We ran r2SCAN+rVV10 on the reaction MoCl5 → MoCl4* + Cl* at a full inhibitor layer of isopropanol (bound by iPrOH → C3H7O* + ½ H2; 3.9 per nm²), less one molecule per cell, on clean (110) surface of molybdenum (A = 1.54 nm² per cell) (remark: an unconfirmed saddle; the inhibitors move aside, over an unknown barrier) and found that its Bader charge of the reacting Cl atom at the transition state is -0.66 e.